First-principles data

monoclinic Rh₂GaBiS₆ in P2₁/m by r2SCAN shifted to the HSE06 gap -> refractive index at 7° from [001] at a wavelength of 589 nm 4.01, 589 nm index of refraction with vibration direction approximately normal to (100) 4.31, index of refraction for b-polarized light (589 nm) 4.61